Computed values

- Mo6Ta(11-20) surface (No. 148), 5.9 Å film: r²SCAN+SOC D(E) averaged from about 0.2 eV below to about 0.2 eV above E_F 1.117 states/eV per atom
- Co2TmGe2 (No. 139): HSE06 D(E) averaged from about 0.2 eV below to about 0.2 eV above E_F 0.235 states/eV per atom, spin polarisation of the electronic states near the Fermi level 0.41 %, maximum local spin moment 1.998 μB
- GaZr2C(11-20) surface (No. 160), 8.2 Å film: HSE06 D(E) averaged from about 0.2 eV below to about 0.2 eV above E_F 0.470 states/eV per atom
- Zn4Ni5Cr (No. 123): HSEsol D(E) averaged from about 0.2 eV below to about 0.2 eV above E_F 0.370 states/eV per atom
- TlSr(110) surface (No. 221), 11.4 Å film: r²SCAN+D3(BJ) D(E) averaged from about 0.2 eV below to about 0.2 eV above E_F 0.616 states/eV per atom
- Cu5RuTi6(010) surface (No. 35), 19.6 Å film: PBEsol D(E) averaged from about 0.2 eV below to about 0.2 eV above E_F 0.800 states/eV per atom
- Ce2In (P63/mmc), (11-20) surface, 10.7 Å film: PBEsol D(E) averaged from about 0.2 eV below to about 0.2 eV above E_F 3.680 states/eV per atom, spin polarisation of the electronic states near the Fermi level 50.81 %, maximum local spin moment 1.012 μB
- Ag4Mg2Sr(100) surface (No. 139), 7.2 Å film: PBEsol (remark: doubtful) D(E) averaged from about 0.2 eV below to about 0.2 eV above E_F 0.479 states/eV per atom
- Hf8Si (No. 139): PBEsol D(E) averaged from about 0.2 eV below to about 0.2 eV above E_F 0.884 states/eV per atom, arithmetic mean of the Voigt and Reuss shear moduli 50.45 GPa, polycrystalline Young's modulus (Hill) 132.4 GPa, elastic constant C11 183.3 GPa, elastic constant C12 80.89 GPa, elastic constant C13 93.43 GPa
- Cu2Nb (No. 191): LDA (VWN) D(E) averaged from about 0.2 eV below to about 0.2 eV above E_F 0.307 states/eV per atom, average electron speed at the Fermi level 5.424 10⁵ m/s
- Pt5Ta (No. 12): PBEsol D(E) averaged from about 0.2 eV below to about 0.2 eV above E_F 0.655 states/eV per atom
- Ta10Ge7(10-10) surface (No. 162), 13.4 Å film: r²SCAN+rVV10+SOC D(E) averaged from about 0.2 eV below to about 0.2 eV above E_F 0.513 states/eV per atom
- IrSb (P63/mmc), (11-20) surface, 10.0 Å film: HSE06 D(E) averaged from about 0.2 eV below to about 0.2 eV above E_F 0.318 states/eV per atom
- Ni6Fe5Cr(100) surface (No. 12), 18.2 Å film: PBEsol (remark: doubtful) D(E) averaged from about 0.2 eV below to about 0.2 eV above E_F 0.894 states/eV per atom, spin polarisation of the electronic states near the Fermi level -27.43 %, maximum local spin moment 2.713 μB
- CrHfP, (001)-oriented film, about 8 Å thick, with Fe for the outermost Hf: mBEEF (remark: doubtful) D(E) averaged from about 0.2 eV below to about 0.2 eV above E_F 0.421 states/eV per atom, spin polarisation of the electronic states near the Fermi level 24.61 %, maximum local spin moment 3.383 μB
- Sc4Ge2O(100) surface (No. 139), 4.1 Å film: HSE06 D(E) averaged from about 0.2 eV below to about 0.2 eV above E_F 1.061 states/eV per atom
- Pd3CoFe2(110) surface (No. 123), 7.5 Å film: HSE12s D(E) averaged from about 0.2 eV below to about 0.2 eV above E_F 0.247 states/eV per atom, spin polarisation of the electronic states near the Fermi level -30.83 %, maximum local spin moment 3.660 μB
- NbTaSc2Ge2, (001)-oriented film, about 15 Å thick, with Hf for the outermost Sc: HSE06 D(E) averaged from about 0.2 eV below to about 0.2 eV above E_F 0.749 states/eV per atom
- InZnLaCa(110) surface (No. 216), 8.0 Å film: PBEsol (remark: doubtful) D(E) averaged from about 0.2 eV below to about 0.2 eV above E_F 0.631 states/eV per atom
- Sn2Ir2Zn(10-10) surface (No. 164), 11.3 Å film: r²SCAN D(E) averaged from about 0.2 eV below to about 0.2 eV above E_F 0.428 states/eV per atom
- SnIn6 (No. 148): MGGAC D(E) averaged from about 0.2 eV below to about 0.2 eV above E_F 0.443 states/eV per atom
- GaPd2Mg (No. 225): r²SCAN-L D(E) averaged from about 0.2 eV below to about 0.2 eV above E_F 0.392 states/eV per atom, average electron speed at the Fermi level 8.733 10⁵ m/s
- Zr2ScP(010) surface (No. 63), 10.4 Å film: PBEsol D(E) averaged from about 0.2 eV below to about 0.2 eV above E_F 1.230 states/eV per atom
- CoCuAl2 (Fm-3m), (110) surface, 4.1 Å film: PBEsol D(E) averaged from about 0.2 eV below to about 0.2 eV above E_F 0.869 states/eV per atom